First-principles data

(111) tetragonal Th2Tl surface [I4/mcm, No. 140] by r2SCAN meta-GGA → WF 3.42 eV
(001) tetragonal HoFe2Si2 surface [I4/mmm, No. 139] by r2SCAN meta-GGA → WF 2.61 eV
(0001) trigonal YHf2N3 surface [P-3m1, No. 164] by r2SCAN meta-GGA → WF 3.61 eV
(110) orthorhombic Er3TlS surface [Pnma, No. 62] by r2SCAN meta-GGA → WF 3.19 eV
(001) monoclinic Zr2NbC2 surface [C2/m, No. 12] by r2SCAN meta-GGA → WF 2.78 eV
(121) orthorhombic Sr2Au3Bi surface [Pmmn, No. 59] by r2SCAN meta-GGA → WF 3.56 eV
(210) orthorhombic NiIrP surface [Pnma, No. 62], nonmagnetic calculation by r2SCAN meta-GGA → WF 5.05 eV
(001) monoclinic Cu4MnTe4 surface [C2/m, No. 12] by r2SCAN meta-GGA → WF 4.95 eV
(110) cubic IrHgIn3 surface [Pm-3m, No. 221] by r2SCAN meta-GGA → WF 3.96 eV
Nb5Te4 [I4/m], (110) surface by r2SCAN meta-GGA → WF 4.06 eV
(31-1) monoclinic Ti2Mo2C3 surface [C2/m, No. 12] by DFT (PBEsol) → WF 4.08 eV
(401) monoclinic Ti6In2O surface [C2/m, No. 12] by r2SCAN meta-GGA → WF 4.01 eV
(100) monoclinic Lu3CO2 surface [C2/c, No. 15] by r2SCAN meta-GGA → WF 3.22 eV
SrCaTl [Pnma], (210) surface by DFT (PBEsol) → WF 3.04 eV
MgAg5 [Cmmm], (100) surface by r2SCAN meta-GGA → WF 4.00 eV
(116) tetragonal RhCu2Al7 surface [P4/mnc, No. 128] by r2SCAN meta-GGA → WF 4.34 eV
Th5As4Se [Immm], (010) surface by r2SCAN meta-GGA → WF 2.99 eV
(20-21) hexagonal Fe3Ni surface [P63/mmc, No. 194] by r2SCAN meta-GGA → WF 4.64 eV
(20-21) trigonal MgAl2Si2 surface [P-3m1, No. 164] by r2SCAN meta-GGA → WF 3.78 eV
(101) tetragonal AcRh2Sn2 surface [P4/nmm, No. 129] by r2SCAN meta-GGA → WF 3.22 eV
AcMg2Cu [Cmcm], (010) surface by r2SCAN meta-GGA → WF 2.57 eV
Sc6CP2 [P21/c], (011) surface by r2SCAN meta-GGA → WF 3.45 eV
(103) tetragonal SrZn2Ge2 surface [I4/mmm, No. 139] by r2SCAN meta-GGA → WF 3.85 eV
(0001) hexagonal MgVB4 surface [P6/mmm, No. 191] by DFT (PBEsol) → WF 3.57 eV
(010) orthorhombic Na2Ga2Ge surface [Cmcm, No. 63] by r2SCAN meta-GGA → WF 2.75 eV
(10-10) hexagonal GdCdSn surface [P-62m, No. 189] by r2SCAN meta-GGA → WF 3.43 eV
NaIn2Ga [Pnma], (012) surface by r²SCAN+rVV10 → WF 3.71 eV
(021) orthorhombic Ba6Ag2Zn surface [Fmmm, No. 69] by r2SCAN meta-GGA → WF 2.52 eV
MnGa2 [P4/mmm], (100) surface by r2SCAN meta-GGA → WF 4.20 eV
(103) tetragonal Ta2Cr surface [I4/mmm, No. 139] by r²SCAN+rVV10 → WF 4.78 eV
(100) cubic V3Te surface [Pm-3n, No. 223] by r2SCAN meta-GGA → WF 3.73 eV
(211) cubic BaBi3 surface [Pm-3m, No. 221] by r²SCAN+rVV10 → WF 3.41 eV